{"formula": "GaBN2", "sg": "P-4m2", "xc": "SCAN+rVV10", "calculated smallest direct gap [eV]": 3.912}
{"formula": "CuSnBaSe₃", "sg": "P2₁/m, #11", "case": "biaxially strained by +1% in the (010) plane", "xc": "MACE-MPA-0 (machine-learned potential)", "volume [Å³/atom]": 29}
{"formula": "C₆Cl₂As₂S₄", "sg": "P2₁/c, #14", "xc": "SOGGA11", "density of states within about 0.4 eV of the Fermi level [states/eV per atom]": 0.097}
{"formula": "NaSn2As2", "sg": "R-3m", "case": "+0.75% uniaxial strain along [1-100]", "xc": "DFT-r2SCAN", "remark": "doubtful: this method may have relaxed the cell to another structure than the given one", "density of states within about 0.2 eV of the Fermi level [states/eV per atom]": 0.222, "energy relative to the unstrained cell [meV/atom]": -0.222, "uniaxial stress, positive in tension [GPa]": -0.386}